At the HSE06 on r²SCAN geometries level, an O atom (bonded to 2 Ga and 1 Zn at 1.82 to 1.99 Å) in amorphous InGaZnO4 (cooled at 270 K/ps) (defect-free, quenched sample 8) (remark: such values missed their lab check; a learned potential made the glass) shows a ¹⁷O quadrupolar coupling constant C_Q of 4.78 MHz.